Calculated properties

AlNa<sub>3</sub>F<sub>6</sub> (I4/mmm, tetragonal), under an applied pressure of 20 GPa by LDA -> conduction-band effective mass 0.59 m_e